Simulation summary

compound  system  method  remark  decadic logarithm of the rate coefficient in s⁻¹ for reaction out of the adsorbed state at 250 °C
amorphous TiO2 with 4.1 OH per nm²  reaction O-H* + Ru(EtCp)2 → O-Ru(EtCp)* + EtCpH (Ru(EtCp)2 = bis(ethylcyclopentadienyl)ruthenium) at a full inhibitor layer of butanethiol (bound by BuSH + OH* → C4H9S* + H2O; 2.7 per nm²), less one molecule per cell,, 1.46 nm² cell, gas at 10 Pa  transition-state theory on optB88-vdW//r2SCAN+rVV10  not checked against measurements; one patch of a glass that a learned potential made; with estimated vibrations  -6.0